Calculated properties

- Pd4Sb4TeSe3 in R3: DFT (PBEsol) heat of formation -0.43 eV atom⁻¹
- cubic GeHf₄O₁₆Si₃ in No. 215: DFT (PBEsol) (remark: doubtful: it includes the strain energy of another functional's geometry) heat of formation -2.86 eV atom⁻¹